First-principles data

r2SCAN predicts that barium aluminum tantalate (Fm3̄m, No. 225) (uniaxial [001] strain of +1%) (remark: without LO-TO splitting) has a highest phonon wavenumber at q = 0 (without LO–TO splitting) of 782 1/cm.